Within PET-OMat-S (machine-learned potential), a neutral hafnium-on-tin antisite in SnAuHf₄N₂ (space group P-6m2) (32-atom supercell, elemental reference states) is found to have a formation enthalpy of 0.52 eV.

Within HSE, a neutral silicon monovacancy (site 4 of 5) in SnSi₅C₂Ge₄ (space group P1) (24-atom supercell, elemental reference states) (remark: doubtful: it includes the strain energy of another functional's geometry) is found to have a formation enthalpy of -0.30 eV.

A neutral silicon monovacancy in AuLaSi (space group P6₃/mmc) (24-atom supercell, elemental reference states) was studied in vdW-DF-cx (remark: doubtful: it includes the strain energy of another functional's geometry), where its formation enthalpy equals 2.32 eV.

A neutral zirconium monovacancy (site 1 of 2) in TaZr₃N₄ (space group R-3m) (32-atom supercell, elemental reference states) was studied in GGA-PBEsol, where its formation enthalpy equals 3.22 eV.

Neutral interstitial osmium in OsNbSb (space group F-43m) (24-atom supercell, elemental reference states) was studied in WC (remark: doubtful: it includes the strain energy of another functional's geometry), where its formation enthalpy equals 2.85 eV.

Within vdW-DF, a neutral Al-on-Rh antisite in RhCu2Al4 (space group Cmmm) (42-atom cell, from the pure elements) (remark: doubtful: it includes the strain energy of another functional's geometry) is found to have a formation enthalpy of 3.07 eV.

A neutral Mo vacancy in Ta2Mo2C3 (space group P-1) (28-atom cell, from the pure elements) was studied in HSE (remark: doubtful: it includes the strain energy of another functional's geometry), where its formation enthalpy equals 2.85 eV.

Within r²SCAN, a neutral scandium-on-aluminum antisite (site 1 of 2) in Al₂In₃Sc₃N₈ (space group P3m1) (32-atom supercell, elemental reference states) is found to have a formation enthalpy of -0.55 eV.